Simulation summary

| crystal | space group | system | method | remark | surface energy per unit area [J/m^2] |
|---|---|---|---|---|---|
| CdCu2GeSTe3 (010) surface | Cm | thickness t = 8.4 Å | HSE | - | 0.38 |
| HfZr3Nb | P-1 | (010) surface, 21.0 Å film | r²SCAN+SOC | doubtful: it includes the strain energy of another functional's geometry | 1.71 |
| Sn2PdMg2 (001) surface | I4_1/amd | thickness t = 14.7 Å | HISS | doubtful: it includes the strain energy of another functional's geometry | 0.86 |
| AlZnNi4Zr2 (10-10) surface | P-3m1 | thickness t = 3.5 Å | LDA | doubtful: it includes the strain energy of another functional's geometry | 2.76 |